Computed values

Crystal	System	Functional	Remark	Result
reaction MoH2(EtCp)2* → MoH(EtCp)2* + H* on Mo(110)	-	harmonic transition-state theory on RPBE//rev-vdW-DF2	it probably has a faster way to split	decadic logarithm of the forward rate coefficient in s⁻¹ at 200 °C 11.4; decadic logarithm of the forward rate coefficient in s⁻¹ at 300 °C 11.8; decadic logarithm of the forward rate coefficient in s⁻¹ at 400 °C 12.0; lg(k$_{rev}$/s⁻¹) at 300 °C, site-normalised, unit coverages 11.8; log10 of the fraction of gas-phase collisions with the surface that lead to reaction at 300 °C 0.0
reaction AlH(N(CH3)3)* → Al(N(CH3)3)* + H* on Al-terminated θ-CuAl2(001)	-	harmonic transition-state theory on r2SCAN+rVV10//rev-vdW-DF2	the same calculation in rev-vdW-DF2 missed its lab check on barriers; the surface itself rearranges	decadic logarithm of the forward rate coefficient in s⁻¹ at 200 °C 7.5; decadic logarithm of the forward rate coefficient in s⁻¹ at 300 °C 8.4; decadic logarithm of the forward rate coefficient in s⁻¹ at 400 °C 9.1; lg(k$_{rev}$/s⁻¹) at 300 °C, site-normalised, unit coverages 10.3
elementary step c-(CH$_2$CHCHCHCHCH)* → C$_6$H$_6$* + H* over Ru(10$\bar{1}$5)	-	harmonic transition-state theory on rev-vdW-DF2	this method missed its lab check on barriers	decadic logarithm of the forward rate coefficient in s⁻¹ at 200 °C 10.6; decadic logarithm of the forward rate coefficient in s⁻¹ at 300 °C 10.9; decadic logarithm of the forward rate coefficient in s⁻¹ at 400 °C 11.2; lg(k$_{rev}$/s⁻¹) at 300 °C, site-normalised, unit coverages 4.6
reaction Ti(N(CH3)2)2(Cp)* → Ti(N(CH3)2)(Cp)* + N(CH3)2* on Si-terminated C49-TiSi2(021) (axes a < c < b)	-	harmonic transition-state theory on rev-vdW-DF2	this method missed its lab check on barriers; the saddle has no imaginary mode on a rigid slab	decadic logarithm of the forward rate coefficient in s⁻¹ at 200 °C 11.0; decadic logarithm of the forward rate coefficient in s⁻¹ at 300 °C 11.2; decadic logarithm of the forward rate coefficient in s⁻¹ at 400 °C 11.4; lg(k$_{rev}$/s⁻¹) at 300 °C, site-normalised, unit coverages 3.5
surface step Rh(CH$_2$CHCH$_2$)$_3$* + H* → Rh(CH$_2$CHCH$_2$)$_2$* + CH$_3$CHCH$_2$* on an Rh(111) slab carrying 12.7 preadsorbed H atoms per nm²	slab area 1.57 × 10⁻¹⁴ cm² per cell	harmonic transition-state theory on RPBE//rev-vdW-DF2	the path may rise further; only an estimate, as no saddle converged; may be too fast, as any rise to the separated fragments isn't counted	common logarithm of the rate constant of the forward reaction in s⁻¹ per site, at 200 °C and unit coverages 7.5; common logarithm of the rate constant of the forward reaction in s⁻¹ per site, at 300 °C and unit coverages 8.3; common logarithm of the rate constant of the forward reaction in s⁻¹ per site, at 400 °C and unit coverages 8.8
splitting of surface-bound Ta(HI)(NH)I$_2$ into surface-bound Ta(NH)I$_2$ and HI on the nitrogen-terminated (10$\bar{1}$1) face of the epsilon phase of TaN	-	harmonic transition-state theory on optB88-vdW//rev-vdW-DF2	the same calculation in rev-vdW-DF2 missed its lab check on barriers; only an estimate, as no saddle converged	decadic logarithm of the forward rate coefficient in s⁻¹ at 200 °C 11.8; decadic logarithm of the forward rate coefficient in s⁻¹ at 300 °C 11.9; decadic logarithm of the forward rate coefficient in s⁻¹ at 400 °C 12.0; lg(k$_{rev}$/s⁻¹) at 300 °C, site-normalised, unit coverages 3.1
dissociation of an adsorbed C6 chain into CCCCC* and C* on the Ir(211) surface	chain-C6: a chain of bare carbon atoms	harmonic transition-state theory on optB88-vdW//rev-vdW-DF2	the same calculation in rev-vdW-DF2 missed its lab check on barriers; a much lower path may exist	decadic logarithm of the forward rate coefficient in s⁻¹ at 200 °C 3.8; decadic logarithm of the forward rate coefficient in s⁻¹ at 300 °C 5.6; decadic logarithm of the forward rate coefficient in s⁻¹ at 400 °C 6.9; lg(k$_{rev}$/s⁻¹) at 300 °C, site-normalised, unit coverages -1.9
CH* → C* + H* on Co/Si-terminated CoSi$_2$(110)	-	harmonic transition-state theory on RPBE//rev-vdW-DF2	-	decadic logarithm of the forward rate coefficient in s⁻¹ at 200 °C -5.2; decadic logarithm of the forward rate coefficient in s⁻¹ at 300 °C -1.9; decadic logarithm of the forward rate coefficient in s⁻¹ at 400 °C 0.4; lg(k$_{rev}$/s⁻¹) at 300 °C, site-normalised, unit coverages 5.7